Computed values

At the PBE0 level, cubic CaFe₄Sb₁₂ (Im3̄) (remark: in its own antiferromagnetic order) shows a net magnetic moment μ of 0.00 Bohr magnetons per atom.
At the optB88-vdW level, D022 VNi3 (I4/mmm) shows a net magnetic moment μ of 0.00 Bohr magnetons per atom.